First-principles data

crystal & space group & method & result \\
\hline
KAgZnS2 & Cmme & HSE & theoretical lowest direct bandgap 2.73 eV \\
orthorhombic AuPO$_{3}$ & Ima2, no. 46 & HSE & theoretical lowest direct bandgap 3.64 eV; volumetric mass density 4.38 g cm⁻³; energy relative to competing phases 7 meV per atom \\